First-principles data

crystal & symmetry & theory & result \\
\hline
TaFe$_{4}$Pd intermetallic & F$\bar{4}$3m, No. 216 & r²SCAN & theoretical band gap with spin-orbit coupling 0.00 eV \\
lithium calcium rhodium fluoride LiCaRhF$_{6}$ & P$\bar{3}$1c, No. 163 & r²SCAN & mean electron effective mass 18.00 electron masses \\